DFT results

| formula | space group | method | maximum Stoner product Iχ_0 |
|---|---|---|---|
| CuZnS2 | P-4m2, #115 | linear response in LDA | 0.40 |